Computed values

Within RPBE//rev-vdW-DF2, the surface reaction RhCl(CO)2(ads) + BH2(ads) → Rh(CO)2(ads) + BH2Cl(ads) on Rh(100) (remark: this method puts whole depositions too far uphill) is found to have a reaction energy for separately adsorbed reactants and products of 0.60 eV.
The etch step (*Ge)SiCl3 → *GeCl + SiCl2(g) (SiCl2 leaving) on slab of Ge(111) whose top-layer atoms are each capped with one H (1.25 nm² cell) was studied in rev-vdW-DF2//r2SCAN+rVV10 (remark: r2SCAN+rVV10 missed its lab check on desorption), where its reaction energy for infinitely separated products equals 2.01 eV.
Within r2SCAN on r2SCAN+rVV10 geometries, the reaction Si-O + H2S → Si-SH + H-O of one molecule with one Si-O bond in borophosphosilicate glass (Si28B6P4O75, B:P:Si = 3:2:14) (at one 1.62 Å bond picked as typical, with the attacked Si bonded to 4 O, and the leaving O to 2 Si at an angle of 136° to the bond) (remark: the same calculation in r2SCAN+rVV10 missed its lab check on reaction energies; the glass is a bond-switching model) is found to have a product-state energy with the free molecule plus empty glass as the zero of energy (negative = more stable) of 1.55 eV.
Within r2SCAN+rVV10//rev-vdW-DF2, the reaction AlHCl2* → AlHCl* + Cl* on Al/Cu-terminated θ-CuAl2(101) (remark: this method puts whole depositions too far uphill) is found to have a reaction energy for separately adsorbed reactants and products of -0.16 eV.
the reaction CuH* → Cu* + H* on Al/Cu-terminated η2-CuAl(001) (axes b < c < a) was studied in RPBE//rev-vdW-DF2 (remark: this method puts whole depositions too far uphill), where its reaction energy for separately adsorbed reactants and products equals 0.53 eV.
Within ωB97M-V//r2SCAN+rVV10, the reaction O-H* + O-SnBr3* → (O)2SnBr2* + HBr (later ligand exchange; following O-H* + SnBr4 → O-SnBr3* + HBr; the grafted Sn is bonded to one O of the surface) on amorphous SiO2 with 4.1 OH per nm² (1.45 nm² cell) (remark: not checked against measurements; one patch of a glass that a learned potential made) is found to have an energy of reaction to the separated products of 1.24 eV, a reaction energy with products still adsorbed of 0.87 eV and a desorption energy of the volatile product of 0.37 eV.
Within RPBE//rev-vdW-DF2, the reaction CH4* → CH3* + H* on Si-terminated Mo3Si(110) precovered with 7.4 CH3 per nm² (1.35 nm² cell) (remark: not checked against measurements; the layer rearranges into a lower form than its reference; the layer has a lower arrangement that the search missed) is found to have a reaction energy for separately adsorbed reactants and products of 1.58 eV.
Within optB88-vdW//rev-vdW-DF2, N2H4* dissociation to NH2NH* + H* on C6H6/Mo(110) with 1.7 C6H6 species/nm² (1.75 nm² cell) (remark: not checked against measurements) is found to have a reaction energy for separately adsorbed reactants and products of -1.31 eV.
the reaction Ti(CH3)Cl3* + SiCl3* → Ti(CH3)Cl2* + SiCl4* on Si-terminated C49-TiSi2(021) (axes a < c < b) was studied in rev-vdW-DF2 (remark: this method puts whole depositions too far uphill; an adsorbed state has a lower form, perhaps behind a barrier; the surface itself rearranges), where its reaction energy for separately adsorbed reactants and products equals -0.26 eV.
The reaction Y-O + H2 → Y-H + H-O of one molecule with one Y-O bond in Y2O3 glass (at one 2.49 Å bond picked as typical, with the attacked Y bonded to 5 O, and the leaving O to 4 Y at angles of 102°, 114° and 115° to the bond) was studied in PBE0-D3(BJ) on r2SCAN+rVV10 geometries (remark: the same calculation in r2SCAN+rVV10 missed its lab check on reaction energies; a learned potential made the glass; other bonds change too; the search is unsure in glasses with a metal; the molecule falls apart with no barrier), where its product-state energy with the free molecule plus empty glass as the zero of energy (negative = more stable) equals 0.48 eV.
Within RPBE//rev-vdW-DF2, the reaction Zr(cyclo[C(CH2)CHCHCHCH])(CH3O)(MeCp)(CH3)* → Zr(CH3O)(MeCp)(CH3)* + cyclo[C(CH2)CHCHCHCH]* on Al-terminated D023-ZrAl3(110) (remark: this method puts whole depositions too far uphill) is found to have a reaction energy for separately adsorbed reactants and products of -0.28 eV.
The reaction SiH4(g) + H* → SiH3* + H2(g) (exchange with a surface group; the molecule's Si atom gives one of its own H atoms to the leaving group, and takes the surface's) at a surface Si atom on 4H-SiC (0001) surface with all dangling bonds capped by H (0.98 nm² cell) was studied in rev-vdW-DF2//r2SCAN+rVV10 (remark: not checked against measurements; the path's product lies well above the lowest), where its E(separated products) − E(separated reactants) equals 1.69 eV, its energy change from separated reactants to products still adsorbed on the surface equals 1.64 eV and its desorption energy of the volatile product equals 0.04 eV.
The etch step (*N)2(*NH)Si(OH) + HF(g) + NH3(g) → (*N)2SiF(OH)···*NH2 + NH3(g) (HF adding across the Si-N back bond (to *NH), with NH3 as the proton's relay) on β-Si3N4(0001) with surface group densities of 6.0 nm⁻² for OH and 6.0 nm⁻² for NH (1.50 nm² cell) was studied in RPBE//r2SCAN+rVV10 (remark: not checked against measurements; the surface is metastable, as it has a lower form), where its net energy change from isolated reactants to isolated products equals 0.93 eV, its relative energy of the adsorbed product state (separated reactants = 0) equals 0.52 eV and its E_des of the gaseous product equals 0.40 eV.
Within rev-vdW-DF2, the reaction Si3H8* → SiH3SiHSiH3* + H* on Si-terminated tetragonal MoSi2(112) precovered with 3.6 (Cp) per nm² (1.65 nm² cell) (remark: not checked against measurements; the layer rearranges into a higher form than its reference, and a lower one may exist; the search may have missed a lower arrangement of the layer) is found to have a reaction energy for separately adsorbed reactants and products of 0.30 eV.
Within PBE0-D3(BJ) on r2SCAN+rVV10 geometries, the reaction Se-Se + H2O → Se-OH + H-Se of one molecule with one Se-Se bond in As2Se3 glass (lowest found in a search over such bonds) (remark: the same calculation in r2SCAN+rVV10 missed its lab check on reaction energies; a learned potential made the glass) is found to have a product-state energy with the free molecule plus empty glass as the zero of energy (negative = more stable) of 0.94 eV.
hydrogen loss from adsorbed SiHCH3 (SiHCH3* → SiCH3* + H*) on the Ni/Si-terminated NiSi(010) slab with bulk axes b < a < c was studied in r2SCAN+rVV10//rev-vdW-DF2 (remark: not checked against measurements), where its reaction energy for separately adsorbed reactants and products equals -0.15 eV.